Calculations on melt-quenched amorphous Si0.77Mg0.23OxNy (N/(N+O) = 0.68) with r²SCAN+rVV10 (remark: a learned potential made the glass) yield a harmonic specific heat at 100 K of 0.207 J/g·K, a harmonic specific heat at 150 K of 0.367 J/g·K, a harmonic specific heat at 200 K of 0.511 J/g·K, a harmonic specific heat at 250 K of 0.633 J/g·K, a harmonic specific heat at 300 K of 0.735 J/g·K and a harmonic specific heat at 400 K of 0.885 J/g·K.
With r²SCAN+rVV10, we obtain for melt-quenched amorphous Zr0.53Sr0.47OxNy (N/(N+O) = 0.17) (remark: a learned potential made the glass) a harmonic specific heat at 500 K of 0.493 J/g·K and a harmonic specific heat at 600 K of 0.506 J/g·K.
With r2SCAN, we obtain for a-B20Co10Fe57P13 (remark: a learned potential made the glass) a harmonic specific heat at 500 K of 0.528 J/g·K and a harmonic specific heat at 600 K of 0.539 J/g·K.
With r²SCAN+rVV10, we obtain for melt-quenched amorphous Ge25S36Si39 (remark: a learned potential made the glass) a harmonic specific heat at 100 K of 0.274 J/g·K, a harmonic specific heat at 150 K of 0.377 J/g·K, a harmonic specific heat at 200 K of 0.447 J/g·K, a harmonic specific heat at 250 K of 0.493 J/g·K, a harmonic specific heat at 300 K of 0.523 J/g·K and a harmonic specific heat at 400 K of 0.558 J/g·K.
Calculations on melt-quenched amorphous Ge33S31Se7Te29 with r²SCAN+rVV10 (remark: a learned potential made the glass) yield a harmonic specific heat at 500 K of 0.317 J/g·K and a harmonic specific heat at 600 K of 0.320 J/g·K.
With r²SCAN+rVV10, we obtain for melt-quenched amorphous Ge22Se23Te55 (remark: a learned potential made the glass) a harmonic specific heat at 500 K of 0.236 J/g·K and a harmonic specific heat at 600 K of 0.237 J/g·K.
With r²SCAN+rVV10, we obtain for melt-quenched amorphous SiO2-Al2O3-TiO2-P2O5 (27.8 mol% TiO2, 22.2 mol% Al2O3 and 4.4 mol% P2O5, balance SiO2) (remark: a learned potential made the glass) a harmonic specific heat at 500 K of 0.935 J/g·K and a harmonic specific heat at 600 K of 0.989 J/g·K.
Calculations on amorphous In35Sn35Ge30 oxide with r²SCAN+rVV10 (remark: a learned potential made the glass) yield a harmonic specific heat at 500 K of 0.470 J/g·K and a harmonic specific heat at 600 K of 0.487 J/g·K.
Calculations on amorphous Ge35Sb32S33 with r²SCAN+rVV10 (remark: a learned potential made the glass) yield a harmonic specific heat at 100 K of 0.214 J/g·K, a harmonic specific heat at 150 K of 0.262 J/g·K, a harmonic specific heat at 200 K of 0.288 J/g·K, a harmonic specific heat at 250 K of 0.302 J/g·K, a harmonic specific heat at 300 K of 0.311 J/g·K and a harmonic specific heat at 400 K of 0.320 J/g·K.
Calculations on amorphous In62Ga38 oxide with r²SCAN+rVV10 (remark: a learned potential made the glass) yield a harmonic specific heat at 500 K of 0.462 J/g·K and a harmonic specific heat at 600 K of 0.476 J/g·K.
With r²SCAN+rVV10, we obtain for melt-quenched amorphous SiOxNy (N/(N+O) = 0.9) (remark: a learned potential made the glass) a harmonic specific heat at 100 K of 0.158 J/g·K, a harmonic specific heat at 150 K of 0.307 J/g·K, a harmonic specific heat at 200 K of 0.450 J/g·K, a harmonic specific heat at 250 K of 0.576 J/g·K, a harmonic specific heat at 300 K of 0.684 J/g·K and a harmonic specific heat at 400 K of 0.847 J/g·K.
Calculations on melt-quenched amorphous As26Ge20Se54 with r²SCAN+rVV10 (remark: a learned potential made the glass) yield a harmonic specific heat at 100 K of 0.219 J/g·K, a harmonic specific heat at 150 K of 0.265 J/g·K, a harmonic specific heat at 200 K of 0.288 J/g·K, a harmonic specific heat at 250 K of 0.300 J/g·K, a harmonic specific heat at 300 K of 0.307 J/g·K and a harmonic specific heat at 400 K of 0.315 J/g·K.
Calculations on melt-quenched amorphous HfO2-BaO (39 mol% BaO, balance HfO2) with r²SCAN+rVV10 (remark: a learned potential made the glass) yield a harmonic specific heat at 500 K of 0.316 J/g·K and a harmonic specific heat at 600 K of 0.325 J/g·K.
Calculations on a-B32Co16Fe52 with r2SCAN (remark: a learned potential made the glass) yield a harmonic specific heat at 100 K of 0.223 J/g·K, a harmonic specific heat at 150 K of 0.334 J/g·K, a harmonic specific heat at 200 K of 0.407 J/g·K, a harmonic specific heat at 250 K of 0.455 J/g·K, a harmonic specific heat at 300 K of 0.489 J/g·K and a harmonic specific heat at 400 K of 0.529 J/g·K.
With r²SCAN+rVV10, we obtain for melt-quenched amorphous Al2O3-SiO2 (37.9 mol% Al2O3, balance SiO2) (remark: a learned potential made the glass) a harmonic specific heat at 100 K of 0.251 J/g·K, a harmonic specific heat at 150 K of 0.413 J/g·K, a harmonic specific heat at 200 K of 0.552 J/g·K, a harmonic specific heat at 250 K of 0.668 J/g·K, a harmonic specific heat at 300 K of 0.763 J/g·K and a harmonic specific heat at 400 K of 0.902 J/g·K.
Calculations on melt-quenched amorphous ZnO-SnO2-GeO2 (16 mol% SnO2 and 9 mol% GeO2, balance ZnO) with r²SCAN+rVV10 (remark: a learned potential made the glass) yield a harmonic specific heat at 500 K of 0.538 J/g·K and a harmonic specific heat at 600 K of 0.553 J/g·K.
Calculations on melt-quenched amorphous Ta2O5-TiO2-Bi2O3 (37 mol% Ta2O5 and 11.1 mol% Bi2O3, balance TiO2) with r²SCAN+rVV10 (remark: a learned potential made the glass) yield a harmonic specific heat at 500 K of 0.403 J/g·K and a harmonic specific heat at 600 K of 0.418 J/g·K.
With r²SCAN+rVV10, we obtain for amorphous Nb69Ti31 oxide (remark: a learned potential made the glass) a harmonic specific heat at 500 K of 0.630 J/g·K and a harmonic specific heat at 600 K of 0.653 J/g·K.
Calculations on amorphous Si75Zr25 oxynitride with 59% N with r²SCAN+rVV10 (remark: a learned potential made the glass) yield a harmonic specific heat at 100 K of 0.184 J/g·K, a harmonic specific heat at 150 K of 0.307 J/g·K, a harmonic specific heat at 200 K of 0.414 J/g·K, a harmonic specific heat at 250 K of 0.505 J/g·K, a harmonic specific heat at 300 K of 0.580 J/g·K and a harmonic specific heat at 400 K of 0.690 J/g·K.
With r²SCAN+rVV10, we obtain for melt-quenched amorphous Nb2O5-TiO2-Ta2O5 (34.7 mol% TiO2 and 10.7 mol% Ta2O5, balance Nb2O5) (remark: a learned potential made the glass) a harmonic specific heat at 500 K of 0.559 J/g·K and a harmonic specific heat at 600 K of 0.580 J/g·K.
Calculations on melt-quenched amorphous Ge48Te52 with r²SCAN+rVV10 (remark: a learned potential made the glass) yield a harmonic specific heat at 500 K of 0.244 J/g·K and a harmonic specific heat at 600 K of 0.244 J/g·K.
Calculations on amorphous Al36Si34Y30 oxynitride with 11% N with r²SCAN+rVV10 (remark: a learned potential made the glass) yield a harmonic specific heat at 100 K of 0.215 J/g·K, a harmonic specific heat at 150 K of 0.343 J/g·K, a harmonic specific heat at 200 K of 0.448 J/g·K, a harmonic specific heat at 250 K of 0.534 J/g·K, a harmonic specific heat at 300 K of 0.602 J/g·K and a harmonic specific heat at 400 K of 0.698 J/g·K.
Calculations on melt-quenched amorphous Ge20Si31Te49 with r²SCAN+rVV10 (remark: a learned potential made the glass) yield a harmonic specific heat at 500 K of 0.282 J/g·K and a harmonic specific heat at 600 K of 0.284 J/g·K.
With r²SCAN+rVV10, we obtain for melt-quenched amorphous In0.61Zn0.3Sn0.09O1.395 (remark: a learned potential made the glass) a harmonic specific heat at 100 K of 0.179 J/g·K, a harmonic specific heat at 150 K of 0.257 J/g·K, a harmonic specific heat at 200 K of 0.316 J/g·K, a harmonic specific heat at 250 K of 0.359 J/g·K, a harmonic specific heat at 300 K of 0.389 J/g·K and a harmonic specific heat at 400 K of 0.425 J/g·K.